compound & system & method & remark & molecular E_ads, negative for exothermic adsorption [eV] \\
\hline
amorphous HfO2 with 6.7 OH/nm² & bis(cyclopentadienyl)dimethylhafnium adsorbed on a full inhibitor layer of trimethoxy(propyl)silane (bound by Si(nPr)(OMe)3 + H* → SiC5H13O2* + CH4O; 2.5 per nm²), supercell area of 1.19 nm² & optB88-vdW//r2SCAN+rVV10 & not checked against measurements; one patch of a glass that a learned potential made & -0.89 \\